First-principles data

| Crystal | Symmetry | System | Functional | Remark | Result |
|---|---|---|---|---|---|
| CsCu3O2(0001) slab | P-3m1, #164 | alternative termination | r2SCAN+rVV10 | may be polar | specific surface energy 0.75 J m⁻² |
| Mo10Ru15Ir14Zn21(001) slab | C2/m, #12 | - | RPBE | - | energy of carbon adsorption with the revised Perdew–Burke–Ernzerhof (RPBE) functional 2.87 eV |